We ran r2SCAN on SrCu4Si (Cmmm, no. 65) and found that its elastic constant C11 is 140 GPa, its elastic constant C12 is 51.8 GPa, its elastic constant C13 is 71.5 GPa, its elastic constant C22 is 165 GPa, its elastic constant C23 is 73.8 GPa and its elastic constant C33 is 181 GPa. We ran r2SCAN+rVV10 on C12H16CoN6O2S2 (P-1, no. 2) and found that its elastic constant C44 is 4.7 GPa, its elastic constant C55 is 9.2 GPa, its elastic constant C66 is 4.3 GPa, its elastic constant C14 is -2.1 GPa, its elastic constant C15 is -3.1 GPa and its elastic constant C16 is -2.6 GPa. We ran r2SCAN+rVV10 on BaCaTe2 (P63/mmc, no. 194) and found that its elastic constant C11 is 57.1 GPa, its elastic constant C12 is 24.1 GPa, its elastic constant C13 is 23.8 GPa, its elastic constant C33 is 67.8 GPa and its elastic constant C44 is 25.9 GPa. When C10H10BrClN2OS (P-1) is calculated with r2SCAN+rVV10, the elastic constant C44 is 3.5 GPa, the elastic constant C55 is 5.3 GPa, the elastic constant C66 is 7.1 GPa, the elastic constant C14 is 0.1 GPa, the elastic constant C15 is 0.9 GPa and the elastic constant C16 is 0.7 GPa. When CsLa2CuSe4 (Cmcm, no. 63) is calculated with r2SCAN+rVV10, the elastic constant C44 is 18.5 GPa, the elastic constant C55 is 22.4 GPa and the elastic constant C66 is 34.2 GPa. When CaY4S7 (Cm, no. 8) is calculated with r2SCAN, the elastic constant C44 is 22.8 GPa, the elastic constant C55 is 29.7 GPa, the elastic constant C66 is 49.9 GPa, the elastic constant C15 is -11.7 GPa, the elastic constant C25 is -3.7 GPa and the elastic constant C35 is -2.4 GPa. We ran r2SCAN+rVV10 on C25H31O2Rh (P1, no. 1) and found that its elastic constant C11 is 23.9 GPa, its elastic constant C12 is 10.4 GPa, its elastic constant C13 is 3.2 GPa, its elastic constant C22 is 18.3 GPa, its elastic constant C23 is 10.3 GPa and its elastic constant C33 is 24.4 GPa. When DyGa3 (R-3m, no. 166) is calculated with r2SCAN, the elastic constant C11 is 132 GPa, the elastic constant C12 is 42.7 GPa, the elastic constant C13 is 49.8 GPa, the elastic constant C33 is 154 GPa, the elastic constant C44 is 56.5 GPa and the elastic constant C14 is 2.9 GPa.